Calculated properties

Compound & Symmetry & System & Functional & Result \\
\hline
Y6Rh5Pd & Cmmm & (010) surface, 14.4 Å film & r2SCAN & ⟨d$_{NN}$⟩ 2.896 Å; geometric slab thickness excluding atomic radii 12.30 Å; minimum atomic pair distance r$_{min}$ 2.777 Å \\
IrSiTe & No. 14 & (100) surface plane, 5.8 Å thick film & HSE06 & ⟨d$_{NN}$⟩ 2.401 Å; geometric slab thickness excluding atomic radii 4.227 Å; minimum atomic pair distance r$_{min}$ 2.282 Å \\
YAuAgIn & - & (110) slab, approx. thickness 10 Å, Cu instead of the outermost Ag & PBEsol & ⟨d$_{NN}$⟩ 2.777 Å; thickness between the outermost atoms 8.210 Å; substituent–host nearest-neighbor distance in the film 2.635 Å \\
Co$_{2}$Pd$_{2}$Ni$_{5}$ & - & (100) slab, ~10 Å thick, indexed on the ordered crystal's axes, outermost Co replaced by Fe & PBEsol & ⟨d$_{NN}$⟩ 2.422 Å; thickness between the outermost atoms 9.545 Å; substituent–host nearest-neighbor distance in the film 2.348 Å \\
BaCaSn & No. 62 & (001) surface plane, 19.1 Å thick film & HSE06 & ⟨d$_{NN}$⟩ 3.329 Å; geometric slab thickness excluding atomic radii 18.12 Å; minimum atomic pair distance r$_{min}$ 3.165 Å \\
Fe5Co2Pt2Ni & P4mm & (110) surface, 7.6 Å film & r2SCAN & ⟨d$_{NN}$⟩ 2.459 Å; geometric slab thickness excluding atomic radii 6.216 Å; minimum atomic pair distance r$_{min}$ 2.320 Å \\
Ca$_{2}$RuRhO$_{6}$ & No. 12 & (110) surface plane, 5.9 Å thick film & PBEsol & ⟨d$_{NN}$⟩ 1.950 Å; geometric slab thickness excluding atomic radii 5.209 Å; minimum atomic pair distance r$_{min}$ 1.803 Å \\
WInO$_{4}$ & No. 65 & (010) surface plane, 3.5 Å thick film & r2SCAN & ⟨d$_{NN}$⟩ 1.979 Å; geometric slab thickness excluding atomic radii 2.445 Å; minimum atomic pair distance r$_{min}$ 1.953 Å \\
YSc$_{4}$N$_{5}$ & No. 12 & (100) surface plane, 9.3 Å thick film & r2SCAN & ⟨d$_{NN}$⟩ 2.103 Å; geometric slab thickness excluding atomic radii 7.898 Å; minimum atomic pair distance r$_{min}$ 2.017 Å \\
BaPt$_{2}$Zn$_{2}$ & No. 139 & (100) surface plane, 8.6 Å thick film & r2SCAN & ⟨d$_{NN}$⟩ 2.678 Å; geometric slab thickness excluding atomic radii 6.478 Å; minimum atomic pair distance r$_{min}$ 2.502 Å \\
Rh$_{2}$CoCu$_{2}$Al$_{5}$ & No. 38 & (010) surface plane, 4.2 Å thick film & PBEsol & ⟨d$_{NN}$⟩ 2.496 Å; geometric slab thickness excluding atomic radii 2.476 Å; minimum atomic pair distance r$_{min}$ 2.416 Å \\
TiNbSb & No. 107 & (100) surface plane, 3.5 Å thick film & r2SCAN & ⟨d$_{NN}$⟩ 2.678 Å; geometric slab thickness excluding atomic radii 1.644 Å; minimum atomic pair distance r$_{min}$ 2.604 Å \\